Calculated properties

Calculations on Cd5S3Se2 [Cm] with PET-OMat-S (machine-learned potential) yield a volume of 27.6 Å3/atom.
With MACE-MPA-0 (machine-learned potential), we obtain for La3TiAl2O9 [Cmmm] a volume of 11.5 Å3/atom.
Calculations on RbKMg2F6 [Fm-3m] with MACE-MPA-0+D3(BJ) (machine-learned potential) yield a volume of 13.3 Å3/atom.
Calculations on ordered Mg0.5Zn0.5 [P-6m2] with r²SCAN yield a volume of 17.9 Å3/atom.